Relaxed structures from a DFT study of Cu on Ga's site at the As core of the Frank partial of vacancy type in GaAs (F-43m)

They can include metastable forms and reference structures, such as a clean host or a free molecule. Learned potentials proposed many of the starting structures, and made any amorphous part.

The defect in the dipole's cell (As308CuGa307, charge -2), relaxed in r2SCAN:
616
Lattice="21.3215 -21.2769 -1.8854 20.0624 21.2769 1.9412 0 0 16.0337" pbc="T T T"
Ga 26.291 -11.038 0.027
As 26.291 -8.579 0.032
Ga 28.539 -7.615 0.007
As 33.069 -7.456 0.031
Ga 7.868 -6.627 0.044
As 28.512 -5.205 0.022
Ga 24.009 -4.542 0.042
As 7.912 -4.168 0.039
Ga 30.556 -3.881 0.035
As 35.279 -3.736 0.05
Ga 10.277 -3.616 -0.025
Ga 3.36 -2.952 0.037
As 24.103 -2.107 0.04
Ga 29.545 -1.698 0.036
Ga 26.366 -1.223 0.022
As 19.111 -18.345 0.091
Ga 21.506 -17.589 0.096
As 21.591 -15.122 0.073
Ga 23.954 -14.348 0.063
Ga 16.95 -14.102 0.078
As 23.973 -11.879 0.05
As 17.003 -11.636 0.072
Ga 19.35 -10.95 0.066
Ga 12.43 -10.397 0.079
As 19.381 -8.499 0.064
As 12.445 -7.945 0.094
Ga 21.702 -7.755 0.053
Ga 14.812 -7.385 0.061
Ga 35.272 -6.264 0.051
As 21.709 -5.309 0.055
As 14.845 -4.956 0.066
Ga 17.188 -4.326 0.069
Ga 37.64 -2.853 0.056
As 17.243 -1.907 0.095
Ga 19.554 -1.173 0.07
Ga 12.679 -0.605 0.112
As 3.497 -0.471 0.051
As 37.711 -0.356 0.05
Ga 14.937 2.112 0.226
As 12.593 1.726 0.904
Ga 9.466 7.565 1.78
As 7.363 6.195 1.932
As 14.092 7.654 1.921
As 9.535 10.027 1.875
As 16.306 11.025 1.949
Ga 11.683 11.329 1.91
Ga 27.472 -14.286 2.032
As 27.473 -11.781 2.039
Ga 29.688 -10.626 2.014
As 29.761 -8.159 2.031
Ga 25.152 -7.765 2.04
Ga 31.892 -6.787 2.04
As 25.151 -5.313 2.042
Ga 27.411 -4.385 2.027
As 31.889 -4.274 2.04
As 4.516 -3.831 2.033
Ga 6.902 -3.089 2.024
Ga 34.055 -2.936 2.047
As 27.73 -1.953 2.03
Ga 22.993 -1.247 2.049
As 34.066 -0.305 2.041
Ga 4.89 0.284 2.013
Ga 31.876 0.995 2.03
As 22.987 1.181 2.045
Ga 25.294 1.956 2.033
As 5.001 2.807 2.013
As 32.157 3.478 2.022
Ga 34.543 4.032 2.024
As 25.3 4.363 2.023
As 18.534 4.522 2.044
Ga 27.645 4.931 2.02
Ga 20.82 5.304 2.026
As 34.653 6.518 2.013
As 27.724 7.364 2.005
As 20.843 7.743 1.992
Ga 30.103 7.871 2.008
Ga 23.157 8.484 1.997
Ga 16.332 8.582 1.961
As 30.124 10.325 2.001
As 23.187 10.925 1.982
Ga 25.527 11.613 1.989
Ga 18.61 11.866 1.964
As 25.564 14.056 1.98
As 18.637 14.322 1.955
Ga 20.978 15.107 1.967
As 21.046 17.564 1.958
As 22.693 -18.413 2.102
Ga 17.943 -17.494 2.094
As 25.131 -15.16 2.066
As 18.067 -15.013 2.081
Ga 20.432 -14.283 2.078
As 20.483 -11.817 2.068
As 13.548 -11.334 2.072
Ga 22.821 -11.049 2.056
Ga 15.9 -10.713 2.075
As 22.843 -8.588 2.054
As 15.922 -8.264 2.077
As 8.956 -7.558 2.059
Ga 18.269 -7.621 2.069
Ga 11.304 -6.945 2.067
As 18.294 -5.184 2.074
As 11.315 -4.471 2.086
Ga 20.606 -4.453 2.061
Ga 13.72 -4.106 2.068
As 20.689 -2.016 2.063
As 13.699 -1.714 2.095
Ga 16.069 -1.076 2.086
As 7.224 -0.62 2.113
Ga 38.961 0.45 2.052
As 16.248 1.316 2.099
Ga 18.512 2.092 2.065
Ga 7.429 3.604 2.081
Ga 13.985 5.258 2.123
As 11.575 4.733 2.536
As 12.715 1.487 3.415
As 10.847 6.879 3.656
Ga 12.889 8.272 3.902
As 12.89 10.708 3.922
As 15.147 14.247 3.943
As 17.503 17.598 3.948
Ga 26.278 -11.038 4.045
As 26.282 -8.577 4.047
As 12.446 -7.933 4.046
Ga 28.515 -7.583 4.028
As 33.074 -7.47 4.042
As 28.498 -5.183 4.039
Ga 24.012 -4.544 4.05
Ga 30.554 -3.879 4.042
As 35.28 -3.737 4.049
Ga 3.368 -2.947 4.028
Ga 29.544 -1.696 4.014
Ga 26.368 -1.228 4.045
As 3.528 -0.47 4.001
Ga 1.194 0.386 3.996
As 30.534 0.502 4.038
Ga 35.363 0.515 4.037
As 26.398 1.153 4.046
Ga 15.009 2.102 4.029
As 8.538 2.533 4.037
As 35.619 3.047 4.032
Ga 3.779 3.626 3.996
As 28.736 4.12 4.043
As 21.913 4.454 4.037
Ga 31.124 4.483 4.038
Ga 24.218 5.196 4.043
Ga 17.421 5.342 4.046
As 31.211 6.941 4.018
Ga 33.576 7.484 4.02
As 24.271 7.625 4.001
As 17.436 7.777 3.985
Ga 26.61 8.283 3.988
Ga 19.73 8.586 3.998
As 26.642 10.715 3.987
As 19.747 11.034 3.975
Ga 29.016 11.265 4.001
Ga 15.127 11.768 3.951
Ga 22.073 11.801 3.984
As 22.122 14.255 3.973
Ga 24.477 14.983 3.986
Ga 17.466 15.129 3.956
Ga 19.877 18.399 3.959
As 19.975 20.875 3.951
As 19.112 -18.346 4.102
Ga 21.507 -17.592 4.104
As 21.588 -15.125 4.084
Ga 23.95 -14.352 4.07
Ga 16.948 -14.107 4.082
As 23.965 -11.881 4.063
As 17.003 -11.641 4.076
Ga 19.35 -10.951 4.073
Ga 12.436 -10.383 4.06
As 19.381 -8.5 4.071
Ga 21.704 -7.756 4.06
Ga 14.809 -7.362 4.086
Ga 7.862 -6.588 4.058
Ga 35.274 -6.267 4.057
As 21.712 -5.31 4.062
As 14.833 -4.928 4.097
Ga 17.181 -4.322 4.078
As 7.899 -4.132 4.062
Ga 37.64 -2.852 4.063
As 24.105 -2.109 4.054
As 17.244 -1.904 4.07
Ga 19.554 -1.167 4.058
As 37.71 -0.355 4.053
Cu 8.288 0.119 4.124
As 19.559 1.264 4.093
Ga 21.856 2.02 4.05
As 15.165 4.499 4.084
Ga 10.269 -3.568 4.197
Ga 12.637 -0.822 4.159
Ga 10.947 3.096 4.25
As 10.282 -1.163 4.783
Ga 28.612 1.83 4.8
Ga 9.555 7.321 5.785
As 9.599 9.875 5.833
As 7.35 6.154 5.901
As 13.991 7.522 5.936
Ga 11.682 11.306 5.924
Ga 27.501 -14.31 6.04
As 27.488 -11.799 6.038
Ga 29.716 -10.67 5.957
As 29.774 -8.189 6.005
Ga 31.89 -6.786 6.038
Ga 27.409 -4.377 6.047
As 31.888 -4.27 6.046
As 4.48 -3.847 6.04
As 27.748 -1.948 6.046
As 6.978 -0.615 5.973
As 34.126 -0.336 6.048
Ga 4.732 0.298 6.046
Ga 31.935 0.875 6.039
Ga 25.221 1.916 6.04
As 4.981 2.802 5.997
As 32.154 3.415 6.03
Ga 7.423 3.59 5.957
Ga 34.528 4.023 6.034
As 25.341 4.344 6.028
Ga 27.671 5.066 6.025
Ga 20.803 5.294 6.042
As 34.651 6.511 6.026
As 27.71 7.462 6.012
As 20.856 7.736 5.998
Ga 30.106 7.891 6.015
Ga 16.243 8.512 5.979
Ga 23.167 8.487 6.003
As 30.132 10.342 6.007
As 23.19 10.926 5.989
As 16.281 10.977 5.961
Ga 25.534 11.599 5.997
Ga 18.589 11.844 5.974
As 25.568 14.047 5.99
As 18.627 14.306 5.963
Ga 20.972 15.101 5.972
As 21.049 17.561 5.962
As 22.7 -18.411 6.113
Ga 17.94 -17.492 6.101
As 25.144 -15.156 6.073
As 18.063 -15.011 6.09
Ga 20.427 -14.281 6.084
As 20.48 -11.815 6.078
As 13.537 -11.313 6.078
Ga 22.816 -11.047 6.067
Ga 15.898 -10.726 6.08
As 22.841 -8.586 6.065
As 15.923 -8.283 6.077
Ga 25.149 -7.76 6.052
As 8.972 -7.564 6.055
Ga 18.266 -7.626 6.076
Ga 11.358 -7.08 6.08
As 25.151 -5.308 6.055
As 18.289 -5.191 6.078
As 11.406 -4.664 6.081
Ga 20.601 -4.459 6.067
Ga 13.733 -4.001 6.107
Ga 6.841 -3.095 6.072
Ga 34.07 -2.952 6.054
As 20.661 -2.024 6.069
As 13.861 -1.562 6.145
Ga 22.97 -1.257 6.056
Ga 16.199 -1.036 6.095
Ga 38.969 0.448 6.058
As 22.943 1.17 6.052
As 16.052 1.368 6.131
Ga 18.379 2.109 6.08
As 18.505 4.535 6.07
Ga 13.885 5.07 6.067
As 12.098 3.434 6.362
As 10.387 -1.204 7.327
Ga 28.613 1.832 7.273
As 10.706 6.844 7.839
Ga 8.298 0.153 7.9
Ga 12.82 8.189 7.933
As 12.873 10.657 7.933
Ga 26.29 -11.039 8.045
Ga 28.539 -7.615 8.024
As 33.069 -7.459 8.048
As 28.511 -5.206 8.04
As 7.915 -4.169 8.04
Ga 10.28 -3.608 7.984
Ga 3.36 -2.955 8.04
Ga 26.365 -1.223 8.039
Ga 1.167 0.39 8.038
As 30.532 0.502 8.038
As 26.399 1.157 8.035
As 8.583 2.803 8.025
As 35.618 3.045 8.039
Ga 3.793 3.635 7.986
As 28.735 4.127 8.012
As 21.921 4.452 8.04
Ga 31.125 4.485 8.018
Ga 24.224 5.195 8.015
As 31.211 6.942 8.018
Ga 33.572 7.499 8.024
As 24.269 7.624 8.013
As 17.444 7.777 7.98
Ga 26.609 8.28 8.033
Ga 19.736 8.583 7.991
As 26.639 10.711 8.011
As 19.747 11.03 7.98
Ga 29.01 11.263 8.008
Ga 15.106 11.752 7.956
Ga 22.071 11.797 7.989
As 15.141 14.24 7.951
As 22.112 14.248 7.98
Ga 24.463 14.972 7.984
Ga 17.462 15.126 7.963
As 17.505 17.598 7.956
Ga 19.883 18.402 7.963
As 19.999 20.879 7.953
As 19.109 -18.345 8.108
Ga 21.503 -17.587 8.107
As 21.588 -15.121 8.089
Ga 23.95 -14.347 8.073
Ga 16.949 -14.102 8.094
As 23.972 -11.879 8.067
As 17.003 -11.636 8.087
Ga 19.349 -10.95 8.082
Ga 12.431 -10.399 8.096
As 26.29 -8.579 8.051
As 19.38 -8.499 8.08
As 12.447 -7.949 8.107
Ga 21.702 -7.755 8.07
Ga 14.813 -7.386 8.079
Ga 7.87 -6.627 8.058
Ga 35.272 -6.265 8.067
As 21.709 -5.308 8.071
As 14.847 -4.957 8.08
Ga 24.008 -4.541 8.058
Ga 17.189 -4.327 8.087
Ga 30.555 -3.882 8.052
As 35.279 -3.737 8.066
Ga 37.64 -2.853 8.071
As 24.102 -2.106 8.057
As 17.25 -1.909 8.111
Ga 29.546 -1.698 8.053
Ga 19.56 -1.172 8.089
Ga 12.678 -0.613 8.11
As 3.491 -0.475 8.056
As 37.71 -0.356 8.064
Ga 35.362 0.513 8.06
As 19.565 1.259 8.054
Ga 21.86 2.018 8.057
As 15.105 4.519 8.112
Ga 17.378 5.346 8.079
Ga 14.947 2.114 8.23
Ga 10.711 4.315 8.15
As 12.6 1.729 8.882
Ga 9.472 7.557 9.795
As 7.359 6.179 9.949
As 14.088 7.65 9.938
As 9.534 10.021 9.891
Ga 11.683 11.326 9.927
Ga 27.467 -14.297 10.049
Ga 29.688 -10.629 10.03
As 29.761 -8.162 10.047
Ga 27.41 -4.385 10.043
As 4.508 -3.837 10.047
Ga 6.903 -3.166 10.043
As 27.73 -1.953 10.047
As 7.178 -0.659 10.027
Ga 4.82 0.299 10.03
Ga 31.875 0.995 10.046
Ga 25.294 1.956 10.05
As 4.975 2.808 10.022
As 32.157 3.478 10.038
Ga 7.389 3.589 10.015
Ga 34.543 4.032 10.04
As 25.3 4.362 10.039
Ga 27.645 4.931 10.037
Ga 20.82 5.304 10.042
As 34.653 6.519 10.029
As 27.724 7.364 10.021
As 20.844 7.743 10.009
Ga 30.103 7.871 10.023
Ga 23.157 8.484 10.013
Ga 16.331 8.579 9.978
As 30.124 10.325 10.013
As 23.187 10.925 9.998
As 16.305 11.022 9.966
Ga 25.527 11.613 10.004
Ga 18.609 11.865 9.98
As 25.565 14.056 9.992
As 18.636 14.32 9.971
Ga 20.977 15.106 9.981
As 21.045 17.563 9.976
As 22.685 -18.412 10.119
Ga 17.942 -17.493 10.111
As 25.123 -15.155 10.083
As 18.065 -15.013 10.098
Ga 20.43 -14.282 10.095
As 20.482 -11.816 10.085
As 27.474 -11.789 10.055
As 13.549 -11.337 10.089
Ga 22.819 -11.049 10.073
Ga 15.901 -10.715 10.092
As 22.842 -8.588 10.071
As 15.924 -8.266 10.093
Ga 25.15 -7.763 10.056
As 8.96 -7.568 10.07
Ga 18.27 -7.622 10.086
Ga 11.31 -6.96 10.083
Ga 31.892 -6.788 10.056
As 25.151 -5.311 10.059
As 18.296 -5.185 10.091
As 11.325 -4.484 10.087
Ga 20.608 -4.453 10.079
As 31.889 -4.275 10.057
Ga 13.73 -4.113 10.087
Ga 34.054 -2.936 10.064
As 20.691 -2.017 10.083
As 13.705 -1.718 10.095
Ga 22.995 -1.247 10.067
Ga 16.078 -1.077 10.101
As 34.065 -0.305 10.057
Ga 38.95 0.451 10.07
As 22.987 1.181 10.063
As 16.252 1.316 10.109
Ga 18.516 2.092 10.08
As 18.535 4.522 10.059
Ga 13.985 5.254 10.14
As 11.564 4.736 10.544
As 12.739 1.493 11.401
As 10.845 6.876 11.677
Ga 12.891 8.271 11.92
As 12.888 10.707 11.939
Ga 28.515 -7.583 12.043
Ga 3.36 -2.961 12.044
Ga 29.544 -1.696 12.036
As 3.498 -0.478 12.014
Ga 1.164 0.39 12.011
Ga 15.031 2.108 12.046
As 35.618 3.047 12.049
Ga 3.764 3.638 12.012
As 31.212 6.94 12.033
Ga 33.577 7.483 12.037
As 24.271 7.624 12.018
As 17.436 7.777 12.002
Ga 26.61 8.281 12.004
Ga 19.731 8.585 12.014
As 26.642 10.712 12.003
As 19.747 11.034 11.991
Ga 29.018 11.255 12.016
Ga 15.127 11.767 11.968
Ga 22.074 11.799 11.999
As 15.146 14.246 11.96
As 22.121 14.254 11.989
Ga 24.477 14.973 11.998
Ga 17.465 15.127 11.973
As 17.501 17.597 11.965
Ga 19.873 18.398 11.973
As 19.962 20.874 11.966
As 19.111 -18.346 12.119
Ga 21.505 -17.59 12.127
As 21.586 -15.124 12.102
Ga 23.947 -14.351 12.093
Ga 16.948 -14.108 12.1
As 23.964 -11.881 12.079
As 17.003 -11.642 12.093
Ga 19.35 -10.952 12.09
Ga 26.277 -11.038 12.059
Ga 12.438 -10.389 12.078
As 26.282 -8.577 12.062
As 19.382 -8.501 12.088
As 12.45 -7.939 12.064
Ga 21.705 -7.757 12.078
As 33.074 -7.471 12.059
Ga 14.813 -7.368 12.104
Ga 7.862 -6.634 12.075
Ga 35.273 -6.267 12.074
As 21.713 -5.311 12.08
As 28.498 -5.183 12.054
As 14.839 -4.933 12.114
Ga 24.012 -4.543 12.067
Ga 17.187 -4.323 12.096
As 7.901 -4.167 12.077
Ga 30.554 -3.879 12.058
As 35.278 -3.738 12.066
Ga 37.637 -2.852 12.08
As 24.105 -2.109 12.072
As 17.243 -1.905 12.088
Ga 19.555 -1.167 12.076
Ga 26.369 -1.228 12.063
As 37.704 -0.355 12.071
As 30.534 0.502 12.056
Ga 35.359 0.515 12.054
As 26.398 1.153 12.063
As 19.558 1.264 12.111
Ga 21.855 2.019 12.068
As 8.551 2.607 12.061
As 28.736 4.12 12.06
As 15.165 4.502 12.102
As 21.913 4.453 12.054
Ga 31.124 4.483 12.054
Ga 24.218 5.195 12.059
Ga 17.424 5.343 12.062
Ga 10.27 -3.645 12.193
Ga 12.701 -0.792 12.157
Ga 8.236 0.1 12.152
Ga 11.022 3.09 12.269
As 10.348 -1.229 12.836
Ga 28.612 1.83 12.817
Ga 9.559 7.316 13.808
As 9.598 9.873 13.849
As 7.348 6.143 13.917
Ga 11.682 11.305 13.942
As 27.487 -11.798 14.049
Ga 29.716 -10.669 13.974
As 29.773 -8.188 14.02
Ga 4.663 0.321 14.049
As 4.958 2.81 14.02
As 32.154 3.415 14.047
As 25.341 4.344 14.045
Ga 27.67 5.065 14.042
As 34.651 6.51 14.044
As 13.992 7.524 13.955
As 27.71 7.461 14.029
As 20.856 7.734 14.015
Ga 30.107 7.887 14.032
Ga 16.245 8.512 13.996
Ga 23.166 8.484 14.02
As 30.133 10.337 14.024
As 23.188 10.924 14.006
As 16.281 10.977 13.978
Ga 25.533 11.59 14.013
Ga 18.589 11.843 13.991
As 25.563 14.039 14.007
As 18.626 14.305 13.98
Ga 20.971 15.097 13.989
As 21.043 17.558 13.979
As 22.702 -18.41 14.133
Ga 17.941 -17.493 14.12
As 25.144 -15.156 14.092
As 18.063 -15.012 14.108
Ga 20.428 -14.282 14.105
Ga 27.501 -14.308 14.067
As 20.48 -11.816 14.095
As 13.538 -11.315 14.097
Ga 22.817 -11.047 14.085
Ga 15.899 -10.728 14.097
As 22.842 -8.586 14.082
As 15.925 -8.284 14.096
Ga 25.149 -7.76 14.068
As 8.974 -7.573 14.079
Ga 18.268 -7.627 14.093
Ga 11.359 -7.089 14.095
Ga 31.89 -6.785 14.054
As 25.152 -5.308 14.071
As 18.291 -5.192 14.097
As 11.409 -4.666 14.105
Ga 20.603 -4.46 14.084
Ga 27.41 -4.377 14.063
As 31.888 -4.269 14.063
Ga 13.741 -4.009 14.122
As 4.47 -3.851 14.06
Ga 6.842 -3.17 14.081
Ga 34.07 -2.952 14.071
As 20.661 -2.025 14.087
As 27.749 -1.948 14.063
Ga 22.97 -1.258 14.074
Ga 16.195 -1.034 14.11
As 6.921 -0.646 14.082
As 34.125 -0.336 14.067
Ga 38.962 0.449 14.076
Ga 31.934 0.875 14.057
As 22.942 1.17 14.069
Ga 25.22 1.915 14.057
Ga 18.378 2.107 14.099
Ga 7.39 3.586 14.051
Ga 34.528 4.022 14.052
As 18.505 4.534 14.087
Ga 13.888 5.073 14.088
Ga 20.803 5.292 14.059
As 13.848 -1.565 14.17
As 16.047 1.369 14.156
As 12.105 3.433 14.4
Ga 28.613 1.832 15.29
As 10.361 -1.189 15.364
As 10.706 6.847 15.861
Ga 8.265 0.154 16.027
Ga 3.795 3.637 16.041
As 28.735 4.126 16.03
Ga 31.125 4.484 16.036
Ga 24.223 5.194 16.032
As 31.211 6.941 16.036
Ga 33.573 7.498 16.042
As 24.268 7.623 16.03
As 17.445 7.777 15.998
Ga 12.821 8.191 15.952
Ga 19.737 8.583 16.008
As 12.873 10.658 15.951
As 26.639 10.708 16.03
As 19.748 11.03 15.997
Ga 29.012 11.253 16.027
Ga 15.106 11.753 15.973
Ga 22.072 11.795 16.007
As 15.14 14.241 15.968
As 22.111 14.247 15.997
Ga 24.463 14.962 16.006
Ga 17.462 15.126 15.98
As 17.503 17.598 15.972
Ga 19.88 18.401 15.983
As 19.991 20.879 15.973
Ga 1.171 0.391 16.05
As 30.532 0.502 16.056
Ga 35.363 0.513 16.079
As 26.399 1.157 16.051
As 19.563 1.258 16.073
Ga 21.858 2.017 16.074
As 8.576 2.806 16.08
As 35.619 3.044 16.056
As 15.106 4.517 16.132
As 21.92 4.451 16.057
Ga 17.379 5.344 16.096
Ga 26.608 8.278 16.05
Ga 10.711 4.321 16.186
